Calculated properties

## Mn2FePtNi8 [Cm]
PBEsol results
speed of sound (longitudinal, polycrystalline): 5.922 km s⁻¹
vt (polycrystal): 3.255 km s⁻¹
Debye characteristic temperature from elastic data: 482.4 K